First-principles data

Within DFT (r2SCAN), a (010)-oriented Sc2Si3 surface [Fdd2] is found to have a surface energy of 1.2 J/m2. La2N [R-3m] was studied in optB86b-vdW (remark: the magnetic order is undecided), where its largest atomic moment equals 0.03 μB, its magnetisation equals 0.04 T and its size of the spin polarisation at Fermi level equals 6 %. Within DFT (r2SCAN), CuAl2-type FeGe2 is found to have a ratio of the second-greatest to the greatest of the three principal plasma energies of 1, a share of sunlight that a flat surface absorbs of 41 %, a transmittance of daylight through a film 10 nm thick of 13 %, a plasmonic quality −ε1/ε2 at 633 nm of 0.00, a reflectance at 633 nm of 57 % and a contrast of the reflectance between polarisations at 633 nm of 4 points. BaLa2O2 [I4/mmm] was studied in DFT (PBEsol), where its energy of formation equals -2.2 eV/atom. Ba2VBr6 [P2_1/c] was studied in r2SCAN+rVV10, where its free path beyond which half of the heat is carried at 300 K by the Boltzmann equation in r2SCAN equals 19.1 nm and its share of the heat-carrying phonons' scattering that is by four-phonon collisions at 300 K by the Boltzmann equation in r2SCAN equals 10.7 %. NaSr3SbO6 [R-3c] was studied in r2SCAN+rVV10, where its energy of formation equals -2.7 eV/atom. PaVO5 [Pbcm] was studied in r2SCAN+rVV10, where its density equals 6.44 g/cm³, its energy above competing phases equals -19 meV/atom and its cohesive energy equals 6.94 eV/atom. Within ensemble Monte Carlo (on r2SCAN's valleys corrected by HSE06), HgBeTe2 [I-42d] (bands: hse06, direction: fastest, kelvin: 300, field: 100, length: 50) is found to have an electron mobility along the field by Monte Carlo of 640 cm²/(V s).